Simulation summary

r2SCAN+D3(BJ) run on Pt5S4Se3Te3 [P3m1, no. 156], neutral V_Te defect (site 2 of 3), 45-site supercell finished: mean outward shift of the defect site's first shell of neighbours = -0.043 Å, largest shift of a host atom = 0.104 Å